Calculated properties

VOsIrZn [F-43m]; DFT (PBE); formation energy: -0.2 eV per atom
Rb2NdScSe4 [R3m]; r2SCAN+rVV10; volume: 30 Å³ per atom
NaMg<sub>2</sub>Cd<sub>2</sub>P<sub>3</sub> [R-3m]; DFT (PBEsol); volume: 21 Å³ per atom
Li<sub>4</sub>Co<sub>3</sub>Cr<sub>2</sub>O<sub>10</sub> [R-3m]; DFT (r2SCAN); magnetic moment: 0.3 μB per atom
CsIrO4 [Pbcm]; DFT (r2SCAN); magnetic moment: 0.0 μB per atom
CuPt-ordered InGaP<sub>2</sub> [R3m]; hybrid DFT (HSE06); volume: 23 Å³ per atom
Li<sub>2</sub>MnS<sub>3</sub> [C2/m]; r2SCAN+rVV10; largest atomic moment: 2.97 μB; magnetisation: 0.00 T; lead of parallel spins over the best other order: -2.7 meV per magnetic atom
Cs<sub>2</sub>Sn<sub>2</sub>Se<sub>2</sub>S<sub>3</sub> [R3]; r2SCAN+rVV10; volume: 35 Å³ per atom
Ni2Te2BrCl [Pmm2]; r2SCAN+rVV10; largest atomic moment: 0.49 μB; magnetisation: 0.00 T; size of the spin polarisation at Fermi level: 0.0 %; lead of parallel spins over the best other order: -6 meV per magnetic atom
Ba<sub>5</sub>Te<sub>3</sub>I<sub>4</sub> [C2/m]; DFT (r2SCAN); volume: 48 Å³ per atom
NO<sub>3</sub>Cl [Cmc2<sub>1</sub>]; r2SCAN+D4; calculated band gap: 3.5 eV
As<sub>2</sub>Te<sub>3</sub> [Pmn2<sub>1</sub>]; rev-vdW-DF2; density: 5.24 g/cm³; vs experiment: As2Te3 (monoclinic, C2/m): density 6.25 g/cm³